diamond cubic elemental silicon, defect pair of a substitutional Ge impurity and Co at an interstitial site (Ge_Si–Co_i), charge +1, spin 1, about C2v symmetry, nucleus: Si with 3 Si at 2.35 to 2.39 Å, 1 Ge at 2.43 Å and 1 Co at 2.44 Å, 2.44 Å from the atom with the most spin, mean of 2 alike by PBEsol on HSE06 geometries => N↑ − N↓ in the atom's Voronoi cell 0.050 electrons
beta-trisilicon tetranitride, defect pair of a C substitutional on N and a C substitutional on Si (C_N–C_Si), charge +2, spin 1/2, on the N site with 3 Si at a mean 1.73 Å, about Cs symmetry, nucleus: Si with 4 N at 1.71 to 1.80 Å, 4.1 Å from the atom with the most spin, mean of 2 alike by DD-PBE0 on HSE06 geometries => N↑ − N↓ in the atom's Voronoi cell 0.005 electrons
monoclinic hafnium(IV) oxide in P2_1/c, No. 14, defect pair of an O vacancy and an O vacancy (V_O–V_O), charge -1, spin 1/2, on the O site with 4 Hf at a mean 2.20 Å and the O site with 4 Hf at a mean 2.20 Å, about Ci symmetry, nucleus: Hf with 5 O at 2.05 to 2.25 Å, with the most spin, mean of 2 alike by DFT-HSE06 => N↑ − N↓ in the atom's Voronoi cell 0.276 electrons, site-projected net spin of s character (PAW sphere) 0.002 electrons, p contribution to the site's PAW-sphere spin magnetisation 0.005 electrons, Nd↑ − Nd↓ in the atom's PAW sphere 0.154 electrons
4H-carborundum in P6_3mc, No. 186, Zn substitutional on Si (Zn_Si), 4H polytype, charge -1, spin 1/2, on the hexagonal site of Si, about Cs symmetry, nucleus: C with 4 Si at 1.88 to 1.90 Å, 5.99 Å from the atom with the most spin, mean of 2 alike by r2SCAN on HSE06 geometries => N↑ − N↓ in the atom's Voronoi cell 0.025 electrons